At the HSEsol level, MgTaNi2 (No. 123) shows a lowest Γ-point phonon frequency excluding acoustic modes (imaginary reported as negative) of 141.2 cm-1.
According to MACE-MPA-0 (machine-learned potential), Nb5W4 (I4/mmm) has a lowest Γ-point phonon frequency excluding acoustic modes (imaginary reported as negative) of 102.6 cm-1.
At the MACE-MPA-0 (machine-learned potential) level, VWTi2C4 (R-3m) shows a lowest Γ-point phonon frequency excluding acoustic modes (imaginary reported as negative) of 91.36 cm-1.
At the DFT (PBEsol) level, AgCu2AsSe4 (I-42m) shows a lowest Γ-point phonon frequency excluding acoustic modes (imaginary reported as negative) of 27.00 cm-1.
According to DFT (PBEsol), L10 NiFe (No. 123) (uniaxially strained by +2.25% along [110]) has a lowest Γ-point phonon frequency excluding acoustic modes (imaginary reported as negative) of 204.8 cm-1.
At the MACE-MPA-0 (machine-learned potential) level, CsCuTlBi (No. 160) shows a lowest Γ-point phonon frequency excluding acoustic modes (imaginary reported as negative) of 43.26 cm-1.
According to PET-OMat-S (machine-learned potential), NiAgRh5 (No. 160) has a lowest Γ-point phonon frequency excluding acoustic modes (imaginary reported as negative) of 53.62 cm-1.
According to GFN1-xTB (tight binding), ordered Ga0.5Al0.5P0.625As0.375 (No. 25) has a lowest Γ-point phonon frequency excluding acoustic modes (imaginary reported as negative) of 53.62 cm-1.